Simulation summary

Sc2CS in R-3m by HSE06 -> calculated minimum direct energy gap 1.09 eV
Tl2Ag3InTe4 in Pmc21 by HSE06 -> calculated minimum direct energy gap 0.60 eV
Li3Co4O8 in R-3m by r²SCAN+U -> calculated minimum direct energy gap 1.68 eV
TlLaTe2 in R-3m by HSE06 -> calculated minimum direct energy gap 2.26 eV
NaLu2NbO6 in Pnnm by HSE06 -> calculated minimum direct energy gap 5.00 eV, ρ 6.97 g/cm^3, decomposition energy (negative if stable) 35 meV/atom
Zn2BeMoN4 in I-4 by HSE06 -> calculated minimum direct energy gap 3.31 eV
potassium hexafluoroarsenate in P-31c by HSE06 -> calculated minimum direct energy gap 8.48 eV, ρ 2.56 g/cm^3
NdMnReO6 in Pna21 by r²SCAN+U (remark: 4f levels left out) -> calculated minimum direct energy gap 1.17 eV
AgHgOBr in Pmma by HSE06 -> calculated minimum direct energy gap 1.84 eV
Th(SO4)(SeO3) in Pmn21 by HSE06 -> calculated minimum direct energy gap 6.43 eV
Cs2I3 in P-3m1 by HSE06 -> calculated minimum direct energy gap 2.80 eV
AgInP2Se6 in R3 by HSE06 -> calculated minimum direct energy gap 1.70 eV